Computed values

(211)-oriented CdCaSi2P4 surface [I-4]; r2SCAN+rVV10; surface energy 0.89 J/m2
W2As3 [C2/m]; r2SCAN+rVV10; formation energy -0.12 eV/atom
La2Pt6Al [P-3m1]; r2SCAN; elongation of the equilibrium shape 1; flatness of the equilibrium shape 1.47; share of the equilibrium shape on its main form of face 33 %; mean surface energy of the equilibrium shape 1.268 J/m²; formation energy of a 5 nm particle -0.914 eV per atom; sphericity of the equilibrium shape 0.92
(010)-oriented GaCdSbS surface [Pca21]; r2SCAN+rVV10; semilocal ionisation energy 5.02 eV; semilocal electron affinity 4.01 eV
Hf3O3N2 [Cmcm]; HSE06; volume 14.0 Å³/atom
Al5As3Se3 [Cm], neutral Al vacancy, Al-rich; r2SCAN; formation energy 3.40 eV
In2CuLiTe4 [I-4]; r2SCAN; energy of the cheapest swap of two unlike atoms -0.03 eV
CaO3 [Aea2], Li on Ca's site; the study of a defect (r2SCAN, against HSE06's band edges, with one trapped carrier's self-interaction removed); defect's formation energy in mid-gap, under the growth that favours it -0.53 eV; defect's formation energy in mid-gap on its cheapest site, under the growth that favours it -0.53 eV
ZnTi2N MAX phase; r2SCAN; formation energy -1.15 eV/atom
VMn2SbO6 [P1], neutral vacancy on the Mn sublattice; r2SCAN+U; change of the net moment by a vacancy -7 μB
NbCoO4 [C2/m]; r2SCAN; magnetic moment 0.00 μB/atom
zincblende ZnS; r2SCAN; density 4.13 g/cm³; energy above competing phases -599 meV/atom; cohesive energy 3.19 eV/atom [experiment: density = 4.1 g/cm³ (zinc blende, average for mineral), cohesive energy = 3.16 eV per atom (zinc blende)]
In2PtCa [Cmcm]; r2SCAN; formation energy -0.82 eV/atom
SnCo2Dy6 [Immm]; r2SCAN+rVV10; shear modulus 29 GPa; Young's modulus 75 GPa
Zn7Cu [P-6m2]; r2SCAN+rVV10; shear modulus 64 GPa; Young's modulus 161 GPa
Sr5Ge2Bi [I4/mcm]; r2SCAN+rVV10 (remark: the magnetic order is undecided); magnetic moment 0.12 μB/atom